Calculated properties

r2SCAN+D4 gives SbBrCl2 in Pnma a density of 3.66 g/cm³ and an E_hull (compound itself excluded from the hull) of 2 meV atom⁻¹.

r2SCAN meta-GGA gives CsKFe2Se4 in C2 a density of 4.01 g/cm³, an E_hull (compound itself excluded from the hull) of 11 meV atom⁻¹ and a cohesive energy (E_coh) of 3.57 eV per atom.

r2SCAN+rVV10 gives CsNdO₂ in #194 a density of 6.43 g/cm³ and an E_hull (compound itself excluded from the hull) of -79 meV atom⁻¹. In the lab, CsNdO2 (β-RbScO2 type, P-6m2) shows a density of 6.28 g/cm³ (powder).

r2SCAN meta-GGA predicts that LuCoIn₅ in #123 has a density of 8.92 g/cm³, an E_hull (compound itself excluded from the hull) of 2 meV atom⁻¹, a cohesive energy (E_coh) of 3.25 eV per atom and a DOS at the Fermi level of 0.34 per eV per atom.

r2SCAN meta-GGA gives CaAl₂O₃(TeO₃) in #146 a density of 4.97 g/cm³, an E_hull (compound itself excluded from the hull) of 108 meV atom⁻¹ and a cohesive energy (E_coh) of 5.46 eV per atom.

r2SCAN+rVV10 gives Hf₅Sn₂Te₂S₁₀ in #12 (non-spin-polarized) a density of 5.70 g/cm³ and a cohesive energy (E_coh) of 5.42 eV per atom.

r2SCAN+rVV10 predicts that Zr₃O₄TeS in #99 has a density of 6.20 g/cm³, an E_hull (compound itself excluded from the hull) of 26 meV atom⁻¹ and a cohesive energy (E_coh) of 6.88 eV per atom.

r2SCAN meta-GGA predicts that LaOBr in P4/nmm has a density of 5.96 g/cm³ and an E_hull (compound itself excluded from the hull) of -161 meV atom⁻¹. In the lab, LaOBr (P4/nmm) shows a density of 6.11 g/cm³ (PbFCl type, X-ray density from lattice constants, X-ray diffraction).

DFT (PBE) predicts that Tb₂PtAuZn₂ in #26 has a density of 11.46 g/cm³, an E_hull (compound itself excluded from the hull) of 2 meV atom⁻¹ and a DOS at the Fermi level of 0.52 per eV per atom.

r2SCAN+rVV10 gives MnFePt2 in I4/mmm a density of 14.73 g/cm³, an E_hull (compound itself excluded from the hull) of 24 meV atom⁻¹, a cohesive energy (E_coh) of 5.68 eV per atom and a DOS at the Fermi level of 0.38 per eV per atom.

r2SCAN meta-GGA gives thortveitite-type Sc₂Si₂O₇ a density of 3.39 g/cm³, an E_hull (compound itself excluded from the hull) of -31 meV atom⁻¹ and a cohesive energy (E_coh) of 6.83 eV per atom. Measurements on it find a density of 3.3 g/cm³ (thortveitite).

r2SCAN meta-GGA predicts that ZrCoBi in F-43m has a density of 10.09 g/cm³, an E_hull (compound itself excluded from the hull) of -94 meV atom⁻¹ and a cohesive energy (E_coh) of 4.65 eV per atom.

r2SCAN meta-GGA gives EuPdSi in #198 a density of 7.17 g/cm³, a cohesive energy (E_coh) of 4.50 eV per atom and a DOS at the Fermi level of 0.48 per eV per atom.

r2SCAN+rVV10 predicts that CsRb₂KS₄ in #156 has a density of 2.88 g/cm³, an E_hull (compound itself excluded from the hull) of 14 meV atom⁻¹ and a cohesive energy (E_coh) of 3.07 eV per atom.

r2SCAN meta-GGA gives Li₂CaGe in #59 a density of 2.51 g/cm³, an E_hull (compound itself excluded from the hull) of -33 meV atom⁻¹, a cohesive energy (E_coh) of 2.80 eV per atom and a DOS at the Fermi level of 0.11 per eV per atom.

DFT (PBE) predicts that 24R-SiC has a density of 3.17 g/cm³, an E_hull (compound itself excluded from the hull) of -204 meV atom⁻¹ and a cohesive energy (E_coh) of 6.41 eV per atom. When SiC (3C, F-43m) is measured, the cohesive energy is 1239.9 kJ/mol, or 6.4254 eV per atom (298 K, enthalpy of atomisation from thermochemical data). When SiC (6H, 15R and 3C mixture) is measured, the density is 3.22 g/cm³ (ceramic, hot-pressed, mixed polytypes).